Relaxed structures from a DFT study of vanadium (V, which isn't a vacancy) on Al's site in In3AlAs4 (P-43m)

They can include metastable forms and reference structures, such as a clean host or a free molecule. Learned potentials proposed many of the starting structures, and made any amorphous part.

A periodic cell (Al5As24In18V, charge -2, net moment 4 μB), relaxed in HSE06:
48
Lattice="-5.9727 -5.9727 5.9727 -5.9727 5.9727 5.9727 -5.9727 0 -11.9455" pbc="T T T"
As -7.426 -1.427 -10.482
As -7.419 1.413 -7.435
Al -5.978 0.012 -6.012
In -8.961 3.004 -6.033
In -8.972 -3.02 -5.928
As -7.395 -1.409 -4.556
As -10.524 1.464 -4.552
As -4.571 1.46 -4.588
As -10.477 -4.563 -4.497
In -11.901 -3.013 -2.993
In -5.978 -2.96 -2.977
In -14.9 -0.077 -2.999
In -8.974 0.019 -3.014
In -3.008 0.045 -3.028
In -12.007 2.991 -2.978
As -7.404 1.442 -1.453
As -10.525 -1.394 -1.426
As -4.526 -1.422 -1.441
As -13.388 1.404 -1.414
As -10.51 4.534 -1.44
In -8.961 -2.941 -0.001
Al -11.958 0.009 0.026
Al -5.964 0.012 -0.025
In -8.962 2.987 -0.003
As -13.394 -1.426 1.44
As -7.395 -1.393 1.423
As -4.53 1.408 1.414
As -7.409 4.53 1.438
As -10.516 1.442 1.451
In -11.941 -2.961 2.977
In -6.012 -3.01 2.985
In -3.02 -0.076 2.996
In -14.909 0.046 3.022
In -8.945 0.021 3.011
In -5.91 2.995 2.981
As -7.443 -4.554 4.485
As -4.573 -1.466 4.573
As -10.527 -1.405 4.554
As -13.351 1.46 4.588
As -7.395 1.465 4.55
In -8.949 -3.016 5.921
V -5.984 -5.962 5.97
Al -11.945 0.013 6.011
Al -5.975 -0.003 5.973
In -8.959 3.006 6.029
As -7.373 -1.468 7.372
As -10.498 1.413 7.431
As -10.496 -1.419 10.49

A periodic cell (Al5As24In18V, charge -3, net moment 5 μB), relaxed in HSE06:
48
Lattice="-5.9727 -5.9727 5.9727 -5.9727 5.9727 5.9727 -5.9727 0 -11.9455" pbc="T T T"
As -7.382 1.387 -7.462
As -10.527 4.526 -7.388
In -8.947 2.967 -6.065
V -11.945 -5.965 -5.971
Al -5.949 0.019 -6.014
In -8.975 -2.988 -5.914
As -13.357 -1.456 -4.557
As -10.523 1.461 -4.556
As -4.542 1.459 -4.574
As -10.504 -4.545 -4.537
As -7.374 -1.381 -4.549
In -11.882 -2.993 -3.001
In -5.98 -2.951 -2.968
In -14.937 -0.096 -2.958
In -8.973 0.031 -3.008
In -2.97 0.046 -2.988
In -12.03 2.977 -2.986
As -7.391 1.447 -1.45
As -10.511 4.522 -1.453
As -10.527 -1.37 -1.409
As -4.513 -1.435 -1.429
As -13.412 1.404 -1.397
In -8.96 -2.924 0.001
Al -11.977 0.014 0.031
Al -5.95 0.012 -0.032
In -8.962 2.986 -0.005
As -13.407 -1.438 1.425
As -7.395 -1.37 1.414
As -4.508 1.401 1.392
As -10.533 1.452 1.447
As -7.407 4.515 1.447
In -11.942 -2.954 2.967
In -6.034 -2.995 3
In -2.982 -0.096 2.953
In -14.94 0.049 2.982
In -8.951 0.036 3.003
In -5.89 2.97 2.982
As -7.411 -4.545 4.537
As -10.547 -1.381 4.547
As -4.562 -1.453 4.556
As -13.376 1.462 4.578
As -7.397 1.458 4.556
In -8.945 -2.987 5.909
Al -11.972 0.019 6.014
Al -5.974 -0.016 5.974
In -8.975 2.964 6.056
As -7.4 4.523 7.382
As -10.536 1.389 7.459

A periodic cell (Al5As24In18V, charge +2), relaxed in DD-RSH-CAM:
48
Lattice="-5.9727 -5.9727 5.9727 -5.9727 5.9727 5.9727 -5.9727 0 -11.9455" pbc="T T T"
In -8.968 0.038 -8.942
As -10.509 -1.431 -7.403
As -7.403 1.44 -7.393
In -8.937 -2.977 -6.004
Al -5.982 0.004 -5.949
In -8.957 2.985 -5.931
As -10.577 -4.594 -4.597
As -13.307 4.607 -4.605
As -7.408 -1.441 -4.536
As -10.516 1.42 -4.547
As -4.544 1.437 -4.534
In -11.98 -2.967 -2.973
In -8.947 0 -2.98
In -3.013 -0.036 -2.999
In -11.885 2.984 -2.973
In -5.983 2.987 -2.987
As -10.502 -1.441 -1.441
As -4.56 -1.416 -1.412
As -13.372 1.435 -1.445
As -7.402 1.434 -1.427
As -10.521 4.569 -1.416
In -8.96 -3.002 -0.003
Al -11.925 0.004 -0.019
Al -5.996 0.003 0.017
In -8.959 2.984 -0.003
As -13.361 -1.415 1.409
As -7.417 -1.443 1.439
As -10.514 1.432 1.423
As -4.552 1.436 1.442
As -7.4 4.569 1.415
In -5.939 -2.968 2.971
In -14.909 -0.036 2.996
In -8.972 -0.002 2.978
In -11.935 2.984 2.981
In -6.032 2.986 2.969
As -10.513 -1.439 4.535
As -13.376 1.436 4.529
As -7.401 1.42 4.541
As -7.342 -4.596 4.597
As -4.623 4.618 4.61
Al -11.939 0.004 5.949
In -8.964 2.98 5.926
V -5.979 -5.962 5.979
In -8.983 -2.977 6
Al -5.972 0.003 5.97
As -7.41 -1.428 7.399
As -10.517 1.437 7.397
In -8.949 0.035 8.937

A periodic cell (Al5As24In18V, charge +2), relaxed in DD-RSH-CAM:
48
Lattice="-5.9727 -5.9727 5.9727 -5.9727 5.9727 5.9727 -5.9727 0 -11.9455" pbc="T T T"
As -10.511 -1.419 -7.4
As -7.388 1.421 -7.404
As -10.536 4.564 -7.377
V -11.952 -5.962 -5.963
In -8.935 -2.962 -5.979
Al -5.966 -0.001 -5.952
In -8.949 2.96 -5.968
As -10.521 -4.525 -4.562
As -10.514 1.418 -4.551
As -7.389 -1.42 -4.53
As -4.537 1.438 -4.537
In -11.967 -2.966 -2.975
In -14.911 0.015 -2.991
In -8.958 -0.003 -2.987
In -2.993 -0.011 -2.985
In -11.902 2.963 -2.976
In -5.98 2.981 -2.996
As -10.507 -1.428 -1.43
As -4.547 -1.415 -1.409
As -13.373 1.442 -1.427
As -7.402 1.435 -1.434
As -10.517 4.564 -1.424
In -8.96 -2.993 -0.003
Al -11.928 0.007 -0.007
Al -5.994 0.007 0.007
In -8.957 2.97 -0.004
As -13.371 -1.415 1.409
As -7.412 -1.431 1.428
As -10.512 1.434 1.429
As -4.55 1.444 1.424
As -7.406 4.564 1.422
In -5.952 -2.968 2.975
In -14.928 -0.012 2.98
In -8.961 -0.004 2.986
In -3.01 0.017 2.987
In -11.937 2.98 2.989
In -6.009 2.973 2.974
As -10.53 -1.419 4.531
As -13.382 1.438 4.53
As -7.399 1.419 4.544
As -7.398 -4.528 4.561
In -8.984 -2.964 5.974
Al -11.959 -0.001 5.951
Al -5.974 0 5.972
In -8.976 2.95 5.958
As -7.41 -1.418 7.397
As -10.535 1.417 7.405
As -7.393 4.55 7.384

A periodic cell (Al5As24In18V, charge +1, net moment 1 μB), relaxed in DD-RSH-CAM with forces of up to 0.13 eV/Å left:
48
Lattice="-5.9727 -5.9727 5.9727 -5.9727 5.9727 5.9727 -5.9727 0 -11.9455" pbc="T T T"
In -8.964 0.019 -8.949
As -10.512 -1.427 -7.403
As -7.39 1.437 -7.408
In -8.941 -2.973 -5.992
Al -5.974 0.004 -5.966
In -8.955 2.973 -5.959
As -13.355 4.539 -4.553
As -10.536 -4.538 -4.547
As -7.398 -1.43 -4.538
As -10.51 1.42 -4.542
As -4.544 1.439 -4.542
In -11.953 -2.958 -2.975
In -8.949 -0.002 -2.981
In -3.004 -0.02 -2.999
In -11.919 2.975 -2.977
In -5.981 2.989 -2.989
As -10.507 -1.423 -1.425
As -4.55 -1.421 -1.417
As -13.377 1.427 -1.432
As -7.401 1.436 -1.43
As -10.52 4.554 -1.426
In -8.959 -2.989 -0.003
Al -11.937 0.007 -0.004
Al -5.984 0.008 0.004
In -8.96 2.989 -0.003
As -13.37 -1.423 1.415
As -7.411 -1.425 1.424
As -10.516 1.436 1.427
As -4.544 1.43 1.431
As -7.401 4.552 1.424
In -5.966 -2.958 2.971
In -14.917 -0.021 2.993
In -8.97 -0.002 2.977
In -11.937 2.988 2.985
In -5.995 2.981 2.977
As -7.384 -4.539 4.544
As -10.523 -1.428 4.535
As -13.375 1.436 4.536
As -7.405 1.421 4.536
As -4.576 4.554 4.561
V -5.983 -5.962 5.98
In -8.978 -2.974 5.986
Al -11.947 0.003 5.965
Al -5.973 0.006 5.972
In -8.969 2.967 5.951
As -7.408 -1.425 7.4
As -10.53 1.432 7.41
In -8.954 0.017 8.946

A periodic cell (Al5As24In18V, net moment 2 μB), relaxed in DD-RSH-CAM:
48
Lattice="-5.9727 -5.9727 5.9727 -5.9727 5.9727 5.9727 -5.9727 0 -11.9455" pbc="T T T"
As -7.395 1.428 -7.413
In -8.949 -2.975 -5.972
Al -5.97 0.005 -5.98
In -8.953 2.976 -5.981
As -4.549 1.437 -4.551
As -10.498 -4.521 -4.523
As -7.393 -1.419 -4.545
As -10.515 1.432 -4.542
In -11.94 -2.969 -2.979
In -5.97 -2.981 -2.988
In -8.958 0 -2.989
In -2.998 0.004 -2.998
In -11.947 2.98 -2.978
As -10.515 -1.416 -1.42
As -4.543 -1.427 -1.43
As -13.379 1.426 -1.425
As -7.401 1.433 -1.435
As -10.514 4.547 -1.431
In -8.959 -2.985 -0.003
Al -11.949 0.006 0.008
Al -5.972 0.007 -0.008
In -8.96 2.985 -0.004
As -13.377 -1.429 1.427
As -7.404 -1.418 1.417
As -1.451 -1.449 1.446
As -10.516 1.433 1.431
As -4.541 1.427 1.424
As -7.407 4.544 1.429
In -11.947 -2.981 2.984
In -5.978 -2.97 2.976
In -14.921 0.004 2.993
In -8.96 0 2.985
In -2.998 -0.006 2.995
In -5.971 2.983 2.977
As -7.421 -4.521 4.521
As -10.526 -1.417 4.543
As -13.37 1.436 4.546
As -7.403 1.432 4.539
As -4.531 4.531 4.531
As -4.551 -1.428 4.551
V -5.979 -5.964 5.978
In -8.971 -2.975 5.966
Al -11.952 0.004 5.978
Al -5.975 0.009 5.974
In -8.969 2.974 5.975
As -7.399 -1.428 7.394
As -10.525 1.426 7.411
In -8.951 -0.005 8.949

A periodic cell (Al5As24In18V, charge -1, net moment 3 μB), relaxed in DD-RSH-CAM with forces of up to 0.10 eV/Å left:
48
Lattice="-5.9727 -5.9727 5.9727 -5.9727 5.9727 5.9727 -5.9727 0 -11.9455" pbc="T T T"
As -7.377 1.416 -7.425
Al -5.958 0.003 -5.99
In -8.925 2.978 -6.015
In -8.959 -2.99 -5.947
As -7.393 -1.406 -4.553
As -4.552 1.446 -4.556
As -10.518 1.467 -4.55
As -10.508 -4.534 -4.55
In -11.904 -2.99 -3.003
In -5.976 -2.967 -2.986
In -14.865 -0.01 -3.047
In -8.968 0.018 -3.002
In -2.987 0.05 -2.981
In -11.979 2.991 -2.967
As -16.37 -1.461 -1.538
As -10.518 -1.405 -1.426
As -4.538 -1.421 -1.437
As -13.375 1.419 -1.413
As -7.402 1.438 -1.439
As -10.5 4.549 -1.442
In -8.96 -2.967 -0.003
Al -11.95 0.004 0.015
Al -5.972 0.005 -0.014
In -8.961 2.991 -0.003
As -13.382 -1.423 1.436
As -7.402 -1.407 1.424
As -10.517 1.438 1.437
As -4.543 1.421 1.41
As -7.423 4.546 1.441
As -1.556 -1.468 1.541
In -11.943 -2.968 2.984
In -6.011 -2.989 2.999
In -14.933 0.05 2.977
In -8.951 0.017 2.999
In -3.056 -0.008 3.045
In -5.939 2.993 2.965
As -7.407 -4.535 4.544
As -7.402 1.467 4.547
As -10.528 -1.405 4.551
As -4.583 -1.441 4.583
As -13.368 1.445 4.553
In -8.959 -2.991 5.938
Al -11.965 0.001 5.99
Al -5.976 0.023 5.973
In -8.997 2.976 6.01
V -5.977 5.822 5.976
As -7.366 -1.444 7.362
As -10.544 1.414 7.422

A periodic cell (Al5As24In18V, charge -2, net moment 4 μB), relaxed in DD-RSH-CAM with forces of up to 0.13 eV/Å left:
48
Lattice="-5.9727 -5.9727 5.9727 -5.9727 5.9727 5.9727 -5.9727 0 -11.9455" pbc="T T T"
As -7.399 1.405 -7.435
As -10.493 4.514 -7.397
Al -5.972 0.008 -5.999
In -8.957 2.95 -6.015
In -8.974 -3.015 -5.937
As -13.357 -1.461 -4.553
As -7.395 -1.403 -4.565
As -4.57 1.468 -4.602
As -10.529 1.429 -4.548
As -13.377 4.507 -4.525
As -10.399 -4.549 -4.417
In -3.067 -0.021 -3.072
In -11.904 -3.006 -2.987
In -5.976 -2.939 -2.985
In -14.92 -0.044 -2.965
In -8.967 0.002 -2.999
In -11.991 2.957 -2.978
As -7.4 1.451 -1.461
As -10.541 -1.382 -1.415
As -4.533 -1.434 -1.409
As -13.382 1.41 -1.393
As -10.524 4.524 -1.43
In -8.957 -2.914 -0.007
Al -11.947 0.014 0.039
Al -5.974 0.025 -0.038
In -8.958 2.992 -0.001
As -13.385 -1.44 1.417
As -7.38 -1.375 1.403
As -4.535 1.419 1.402
As -7.392 4.522 1.435
As -10.515 1.446 1.454
In -6.001 -2.983 2.97
In -11.936 -2.944 2.978
In -8.951 0 2.995
In -2.99 -0.042 2.965
In -5.918 2.973 2.995
In -14.857 -0.016 3.067
As -7.55 -4.493 4.385
As -7.396 1.434 4.546
As -4.554 -1.456 4.555
As -10.54 -1.387 4.56
As -13.344 1.47 4.592
V -6.009 -5.839 5.947
In -8.966 -2.985 5.935
Al -11.953 0.017 6.005
Al -5.979 -0.021 5.97
In -8.952 2.962 6.022
As -10.514 1.409 7.439

A periodic cell (Al5As24In18V, charge -3, net moment 5 μB), relaxed in DD-RSH-CAM:
48
Lattice="-5.9727 -5.9727 5.9727 -5.9727 5.9727 5.9727 -5.9727 0 -11.9455" pbc="T T T"
As -7.409 1.397 -7.461
As -10.534 -1.446 -7.362
Al -5.97 0.033 -6.019
In -8.947 2.974 -6.039
In -8.943 -2.97 -5.913
As -4.556 1.44 -4.58
As -10.536 1.462 -4.554
As -7.377 -1.356 -4.548
As -10.469 -4.45 -4.448
In -5.998 -2.964 -2.99
In -14.916 -0.079 -2.974
In -8.98 0.041 -3
In -2.991 0.043 -2.987
In -11.999 2.994 -2.984
In -11.906 -2.935 -2.933
As -10.519 4.545 -1.452
As -10.513 -1.351 -1.371
As -4.54 -1.441 -1.434
As -13.397 1.42 -1.407
As -7.391 1.442 -1.445
In -8.956 -2.952 0.012
Al -11.969 0.035 0.037
Al -5.962 0.002 -0.029
In -8.975 2.968 -0.016
V -17.83 -0.021 0.05
As -13.391 -1.437 1.417
As -7.384 -1.392 1.416
As -4.514 1.395 1.373
As -7.428 4.53 1.429
As -10.528 1.452 1.458
In -5.951 2.929 2.922
In -11.931 -2.977 2.973
In -5.998 -2.981 2.994
In -3.006 -0.088 2.965
In -14.91 0.047 2.996
In -8.944 0.024 2.991
As -7.41 -4.542 4.516
As -10.538 -1.388 4.543
As -4.544 4.454 4.458
As -7.399 1.442 4.553
As -13.359 1.459 4.585
In -8.945 -2.979 5.91
Al -11.96 0.008 6.003
Al -5.977 -0.02 5.977
In -9.009 2.943 6.008
As -7.377 -1.45 7.379
As -10.536 1.385 7.449
As -7.466 4.481 7.397
